- gas-phase reaction SiH2Br2 → SiHBr2 + H: ωB97M(2)//PBE0-D3(BJ) (remark: not checked against measurements) ΔH_rxn at 298 K 377.6 kJ/mol
- BH3(a) → BH2(a) + H(a) on the Co(0001) facet: rev-vdW-DF2 (remark: this method missed its lab check) activation energy from the adsorbed reactant 0.33 eV, ETS − E(gas-phase reactant) -2.01 eV
- alpha-Al2O3 in R-3c, no. 167, oxygen monovacancy adjacent to an oxygen monovacancy, charge +2, atom: O with 4 Al at 1.89 to 1.94 Å, 2.4 Å from the defect: PBEsol ΔSCF on r²SCAN geometries (remark: such values missed their lab check) EB(O 1s) − EB(O 1s, perfect crystal) 0.90 eV
- aqueous-phase [SnCl3]−, trigonal-pyramidal shape, multiplicity 1: B3LYP-D4/C-PCM with 12 explicit outer waters average Sn–Cl bond length 2.583 angstrom, number of H-bonds donated by the solute to the outer waters 0.00, number of hydrogen bonds donated to the solute by outer-shell water molecules 6
- amorphous silicon oxycarbide with 9% C and no H (modelled as Si42C10O64), one CH4 molecule, at one cell's bottleneck, in a ring of 10 Si, 1 C and 9 O atoms, centred 2.34 Å from the nearest atom of the undisturbed glass, closest contact H to O 2.04 Å: rev-vdW-DF2 on r²SCAN+rVV10 geometries (remark: not checked against measurements; the glass is a bond-switching model) Ea for permeation (highest transition state on the easiest route through the glass vs. the free gas) 1.36 eV, percolation barrier for diffusion through the glass, measured from the deepest site 1.73 eV
- bare Ru(0001), reaction [C5H7O2]* + Ru(tmm)(CO)3 → [C5H7O2]Ru(tmm)(CO)2* + CO (Ru(tmm)(CO)3 = tricarbonyl(trimethylenemethane)ruthenium) at a full inhibitor layer of acetylacetone (enol) (bound by Hacac → C5H7O2* + ½ H2; 2.5 per nm²), less one molecule per cell,, 1.57 nm² cell, gas at 10 Pa: transition-state theory on optB88-vdW//r²SCAN+rVV10 (remark: not checked against measurements; from a constrained structure, not a true saddle; the top may be a constrained point on the way into the layer; with estimated vibrations) log10 of the first-order rate constant for reaction of the adsorbed species, in s⁻¹, at 250 °C 3.5
- C in Fd-3m, no. 227, (001)[100] shear loading, all other σij = 0: DFT-r2SCAN (remark: on a k-mesh that may miss the band edges; past the first instability in r2SCAN) calculated energy gap Eg at a shearing strain of 31.5% 0.00 eV, calculated energy gap Eg at a shearing strain of 35% 0.00 eV, calculated energy gap Eg at a shearing strain of 38.5% 0.00 eV, calculated energy gap Eg at a shearing strain of 42% 0.00 eV
- reaction Co(CH3C(O)CHC(CH2)O)(acac)2* → Co(acac)2* + CH3C(O)CHC(CH2)O* on Al/Co-terminated CoAl(110), acac: acetylacetonate: harmonic transition-state theory on RPBE//rev-vdW-DF2 (remark: close to its periodic image, so may depend on the cell's size; no saddle was found on the path) base-10 logarithm of the forward reaction rate constant in s⁻¹ at 200 °C 13.0, base-10 logarithm of the forward reaction rate constant in s⁻¹ at 300 °C 13.1, base-10 logarithm of the forward reaction rate constant in s⁻¹ at 400 °C 13.1, log10 kb (s⁻¹ per site, unit coverages) at 300 °C 3.8
- gas-phase dissociative electron attachment e⁻ + Cu(acac)(NH3) → Cu(acac)⁻ + NH3, acac: acetylacetonato: ωB97M-V//ωB97X-D3(BJ) (remark: not checked against measurements) reaction threshold energy from thermochemistry at 0 K 0.86 eV
- Si3N4, Si PKA, β-Si3N4 crystal structure, CN = 4 (N), 182-atom box at 0 K, [-0.11 -0.13 0.24 1] recoil, 23° from a direct hit on a bonded neighbour, N atom 1.6 Å downrange at a lateral offset of 0.7 Å, single run with E_PKA = 56.3 eV: PBEsol on r²SCAN geometries (remark: not checked against measurements) trajectory's peak potential energy above that of the defect-free crystal 39.69 eV
- an adlayer of atomic F on Si/Ti-terminated C54-TiSi2(131) (axes a < b < c), 1.11 nm² cell: rev-vdW-DF2 (remark: the surface itself rearranges; at best metastable in rev-vdW-DF2; may be far too high, as forms that rebuild the surface were set aside) work function for an areal density of 18.1 adsorbates per nm² 6.55 eV, average QTAIM (Bader) charge per adsorbate at 18.1 nm⁻² -0.79 e
- decomposition of adsorbed Al(N(CH3)2)3F to adsorbed Al(N(CH3)2)2F and adsorbed N(CH3)2 on IrAl(110) terminated by both Al and Ir: rev-vdW-DF2 (remark: this method puts whole depositions too far uphill) ΔE_rxn (species adsorbed separately) -0.55 eV
- a Si dangling bond (backed by three O) near the interface of SiO2 on Si(001) (model 2), 2.6 Å into the amorphous SiO2 from interface 1, total charge 0, reaction: Si• + H2 → Si-H + H: DFT-HSE06 (remark: one path at one site in one model; the products have a lower arrangement; this method missed its lab check) backward barrier 0.26 eV
- OH-terminated amorphous SiO2 (4.1 OH nm⁻²), reaction O-H* + MoCp2H2 → O-MoH(C5H5)2* + H2 (MoCp2H2 = bis(cyclopentadienyl)dihydridomolybdenum) at a full inhibitor layer of (dimethylamino)trimethylsilane (bound by SiMe3(NMe2) + H* → SiC3H9* + C2H7N; 2.8 per nm²), 1.45 nm² periodic slab, gas held at 10 Pa: transition-state theory on ωB97M-V//r²SCAN+rVV10 (remark: not checked against measurements; from a constrained structure, not a true saddle; one patch of a glass that a learned potential made; the slab has a lower form; with estimated vibrations) log10 of the first-order rate constant for reaction of the adsorbed species, in s⁻¹, at 250 °C -22.5
- gaseous c-C4H6F2, name: 1,1-difluorocyclobutane: B2GP-PLYP-D3(BJ)//ωB97X-D3(BJ) vertical ionization potential 11.38 eV, adiabatic ionization potential 10.14 eV
- interstitially incorporated Ru in amorphous La2O3, defect charge +4, EF at mid-gap, mean over cells (lowest-energy site in each): DD-PBE0 on r²SCAN geometries (remark: not checked against measurements; a learned potential made the glass; the glass settled further in some cells; this method may prefer other sites) E_sol vs. isolated Ru atom -3.79 eV
- Nb3Ga2 in P4/mbm, no. 127, r²SCAN geometry: HSE06 + Boltzmann transport with a constant relaxation time (remark: the same calculation in r2SCAN missed its lab check on Hall coefficients for a constant mean free path; so anisotropic that a polycrystal's value can lie far from the mean) ordinary low-field Hall coefficient RH for B ∥ a at 295 K (negative for electrons) 3.97 ×10⁻¹⁰ m³/C, low-field ordinary RH (295 K, H ∥ c) -0.697 ×10⁻¹⁰ m³/C, direction-averaged initial slope dρ_H/dB of the ordinary Hall resistivity at 295 K (negative if electron-like) 2.41 ×10⁻¹⁰ m³/C
- H3PO4-induced splitting of Si(OH)2F-OSiH3 (SiO2 model cluster) at its Si–O bond with H3O⁺ as co-reactant under aqueous conditions, 3 additional explicit water molecules, 1 M preassociated etchant, associative pathway: r²SCAN-D4/SMD//B3LYP-D4 (remark: this method missed its lab check) ΔG‡ at 25 °C (maximum rise in G from the reactants or any prior minimum) 56.5 kJ/mol, log₁₀(k_TST/s⁻¹) per bond (25 °C, [preassociated etchant] = 1 M) 2.9
- As_2O≡Ga• defect near the interface of Al2O3 on cation-ended In0.5Ga0.5As(001), 0.5 Å into the In0.5Ga0.5As from interface 2, the lower cation-terminated (001) face of In0.5Ga0.5As against Al2O3, total charge 0, reaction: among the atoms of Ga• + HF, a step that breaks In-As, In-F, Al-O and O-H and forms Ga-F, In-H and Al-F: r²SCAN + transition-state theory with a kT/h prefactor (remark: one path at one site in one model; a more direct path may be much lower; the products have a lower arrangement; not checked against measurements) base-10 logarithm of the reverse rate constant (s⁻¹) including zero-point energy at 125 °C 10.0, base-10 logarithm of the reverse rate constant (s⁻¹) including zero-point energy at 400 °C 11.4
- bare (110) face of tungsten, dicarbonyl(methylcyclopentadienyl)(nitrosyl)molybdenum adsorbed on a full inhibitor layer of acetylacetone (enol) (bound by Hacac → C5H7O2* + ½ H2; 2.7 per nm²), 1.48 nm² periodic slab, gas held at 10 Pa: transition-state theory on r²SCAN+rVV10 (remark: not checked against measurements; with estimated vibrations) log10 θeq of the intact molecule at 250 °C, neglecting reactions -8.8
- isolated slab with 5 metal-atom layers built from bulk ferroelectric Pca21 Hf0.5Zr0.5O2 in the (101) orientation, polarization along the c axis, alternating Hf/Zr layers, bare surfaces: HSE06 on r²SCAN+rVV10 geometries (remark: not checked against measurements; includes the effect of the field from its faces' net charge; it may have no barrier to the lower form; only metastable) surface excess energy per unit area relative to the parent crystal, averaged over both sides 1.720 J m⁻², excess energy over the monoclinic bulk crystal (space group P21/c) 856.7 meV per cation
- antiparallel bilayer of MoSe2 on WSe2 midway between AbA BaB and AbA CbC stacking, bottom-up stacking notation, uppercase anions, strained into a commensurate 1×1 cell: rev-vdW-DF2 (remark: not checked against measurements; sensitive to the choice of valence shells) relative stacking energy (AbA BaB set to zero) 26.02 meV per unit cell, interlayer distance between facing atomic planes 3.317 angstrom
- amorphous phase of InGaZnO4 (3 K/ps quench), O atom (bonded to 2 Ga and 1 Zn; 3.34 Å from the defect) at an O vacancy holding one H (charge -1; as H on metal; the missing O was bonded to 1 Ga and 3 Zn; nearest metals Zn at 2.0 Å, Ga at 2.0 Å, In at 2.1 Å, Zn at 2.8 Å and Ga at 2.9 Å): LAK on r²SCAN geometries (remark: such values missed their lab check; a learned potential made the glass; metals trap two of the electrons, and in HSE06 such forms are almost never as stable as charge +1) ¹⁷O QCC (C_Q) 4.72 MHz
- gas-phase dissociative ionization e⁻ + 2-C4F8 → CF3CFCFCF2 + F⁺ + 2 e⁻, parent molecule: (E)-octafluoro-2-butene: r²SCAN-D4//ωB97X-D3(BJ) reaction threshold energy from thermochemistry at 0 K 22.15 eV